r2SCAN+rVV10 run on SiPSe in C2, monoclinic finished: G-modulus = 19 GPa, modulus of elasticity = 46 GPa
DFT (r2SCAN) run on Fe₃Co₇ in Cmmm, orthorhombic finished: G-modulus = 112 GPa, modulus of elasticity = 283 GPa
DFT (r2SCAN) run on CaY₇B₁₆ in P6/mmm, hexagonal finished: G-modulus = 150 GPa, modulus of elasticity = 344 GPa
DFT (r2SCAN) run on KLiMn2As2 in P4/nmm finished: G-modulus = 26 GPa, modulus of elasticity = 62 GPa
DFT (r2SCAN) run on weberite-type Na₂Te₂O₇ finished: G-modulus = 81 GPa, modulus of elasticity = 196 GPa
DFT (r2SCAN) run on Li₃Sr₂SbO₆ in Fddd, orthorhombic finished: G-modulus = 40 GPa, modulus of elasticity = 103 GPa
r2SCAN+rVV10 run on CsMg₄P₃ in P4/mmm, tetragonal finished: G-modulus = 24 GPa, modulus of elasticity = 59 GPa
DFT (r2SCAN) run on Ac5RuS4 in I4/m finished: G-modulus = 28 GPa, modulus of elasticity = 72 GPa
DFT (r2SCAN) run on ScAlN2 in P63mc finished: G-modulus = 100 GPa, modulus of elasticity = 255 GPa
DFT (r2SCAN) run on BaPbAl₄O₈ in Pmn2₁, orthorhombic finished: G-modulus = 44 GPa, modulus of elasticity = 111 GPa
r2SCAN+rVV10 run on Sr6Bi3O in Cmc21 finished: G-modulus = 11 GPa, modulus of elasticity = 29 GPa
DFT (r2SCAN) run on GdHf16V(CN2)9N18 in Cm finished: G-modulus = 35 GPa, modulus of elasticity = 98 GPa
DFT (r2SCAN) run on Cs₅Rb₁₀Cu₁₅SbO₄(AsO₄)₉ in Cm, monoclinic finished: G-modulus = 13 GPa
DFT (r2SCAN) run on V2Ni2Pt in Immm finished: G-modulus = 102 GPa, modulus of elasticity = 261 GPa
DFT (r2SCAN) run on K₂ZrO₃ (potassium zirconate) in C2/m, monoclinic finished: G-modulus = 45 GPa, modulus of elasticity = 115 GPa
DFT (r2SCAN) run on V₂GeAs₃ in C2/m, monoclinic finished: G-modulus = 82 GPa, modulus of elasticity = 197 GPa